Calculated properties

Calculations on SrCrFeP2 [I-4m2, #119] with PBEsol yield a bulk modulus of 87 GPa. With MN15-L, we obtain for BaGeTeO6 [P-6c2, #188] a calculated energy band gap of 3.9 eV. Calculations on Sr4MgZn3Ge4 [C2/c, #15] with r²SCAN yield a ρ of 4.738 g cm⁻³, an average nearest-neighbor distance ⟨dNN⟩ of 2.798 Å, a lattice parameter a of 8.833 Å, a cell length b of 15.31 Å, a cell parameter along the c axis of 9.963 Å and an angle β between the conventional lattice vectors a and c of 116.3 °. Calculations on Ca3RuFe2O9 [P4/mmm] (on the lattice of Sr3RuFe2O9) with PBEsol yield a net magnetic moment μ of 0.5 Bohr magnetons per atom. Calculations on TaCr2C2 [R-3m, #166] with r²SCAN yield a V/N of 11 A^3/atom. With r²SCAN, we obtain for MgIrSn2 [Cmcm, #63] an enthalpy of formation of -0.4 eV atom⁻¹. With PBEsol, we obtain for Ca3As2 (calcium arsenide) [P63/mmc, #194] a single-crystal elastic constant C13 of 22.05 GPa, a single-crystal elastic constant C33 of 57.52 GPa, a single-crystal elastic constant C44 of 17.39 GPa, a median optical transition energy of 3.694 eV, a νH of 0.320 and a polycrystalline longitudinal sound velocity of 4.574 km s⁻¹. With HSE06, we obtain for MgCdZn4O6 [P3, #143] (under biaxial strain of -3% in the (0001) plane) a (0001) out-of-plane strain of 2.929 %. With EAM (force field), we obtain for MoCoPt2 [P4/mmm, #123] a V/N of 14 A^3/atom. With HSE12s, we obtain for VS3 [P-1, #2] a net magnetic moment μ of 0.0 Bohr magnetons per atom. With HSE06, we obtain for KHSe [P21/m] (remark: doubtful: it relaxed to a cell whose proportions differ from the given one's by over 8%) a V/N of 27 A^3/atom. With r²SCAN, we obtain for AgCu2AlTe4 [I-42m, #121] a bulk modulus of 54 GPa.